According to a mean-field microkinetic model on RPBE//rev-vdW-DF2 (worse than guessing on published processes), thermal ALD of TiN on N/Ti-terminated TiN(100) from Ti(N(CH3)2)2Cl2, then H2, then NH3 (doses: 10 Pa for 2 s then 100 Pa for 10 s then 100 Pa for 10 s, with 5 s purges) (remark: this model missed its lab check; the model lacks some of a nitride's states, so a lack of growth may be false; growth from the precursor alone may be false; the model has no sink for the precursor's carbon, so any that stays limits growth; no growth of TiN; that may be false, as this functional puts deposition too far uphill) has a net N growth per cycle at 400 °C of 0.00 atoms/nm² and a net Ti growth per cycle at 400 °C of 0.00 atoms/nm².